CsRbSnBrCl₃I₂ [C2] | r²SCAN (remark: doubtful: the cell and its end members may not have kept one structure) | formation energy referenced to the Fmm2 phases of Cs₂SnBrCl₃I₂ and Rb₂SnBrCl₃I₂ -0.893 meV per atom